DFT (r2SCAN) predicts that LaBiAl$_{2}$O$_{6}$ (Cmc2$_{1}$) has an electron DOS mass of 0.44 m_0, a m*$_{DOS}$,h of 3.00 m_0, a smallest vertical gap to the next band up among states near the conduction band edge of 0.30 eV, a lightest principal electron mass of 0.27 m_0, a largest principal value of the conduction-band effective mass tensor of 0.61 m_0 and a splitting between the lowest and next conduction bands at the conduction band minimum of 0.34 eV.

r2SCAN+rVV10 gives CmIn$_{31}$As$_{32}$ (P-43m) a ρ of 5.68 g/cm^3, a formation energy with respect to competing phases of 27 meV atom⁻¹ and a crystal binding energy relative to isolated atoms of 3.25 eV/atom.

DFT (r2SCAN) predicts that Ni6SnSb (P-6m2) has an elastic shear modulus of 73 GPa and a Young's modulus E of 194 GPa.

DFT (r2SCAN) predicts that TlAgMgHgSe$_{4}$ (I-4) has an elastic shear modulus of 14 GPa and a Young's modulus E of 38 GPa.

DFT (PBEsol) predicts that AlNbTe$_{2}$ (P-3m1) has a volume per atom of 22.9 Å³ per atom.

DFT (r2SCAN) predicts that orthorhombic perovskite BaCeO$_{3}$ (Pnma) has a ρ of 6.30 g/cm^3 and a crystal binding energy relative to isolated atoms of 6.33 eV/atom. As measured, it has a density of 6.355 g/cm³ (perovskite type, X-ray cell volume).

DFT (r2SCAN) gives Co2Pt (C2/m) a formation energy from the elements of -0.04 eV/atom.

r2SCAN+U+rVV10 predicts that the (0 0 1) face of Na$_{2}$Cu(SO$_{4}$)$_{2}$ (C2/m) has a surface energy σ of 0.27 J/m2.

DFT (PBEsol) gives SrIr2BeB (Fdd2) a formation energy from the elements of -0.48 eV/atom.

hybrid DFT (HSE06) gives SrCa$_{2}$ONF (Pnma) a formation energy from the elements of -2.27 eV/atom.

DFT (r2SCAN) gives the (10-10) face of Sr$_{3}$RhPt$_{2}$Sn$_{3}$ (P-62m) a work function Φ of 2.52 eV.

DFT (r2SCAN) gives TaFeSn (F-43m) a net magnetic moment μ of 0.33 μB/atom.